{"formula": "PbNiO3 (lead nickelate)", "sg": "R3c", "xc": "r2SCAN+DMFT at 600 K with no U on the anions", "solar absorptance α_s of a planar surface (DMFT) [%]": 75.8, "DMFT-calculated reflectivity R at λ = 5000 nm [%]": 74}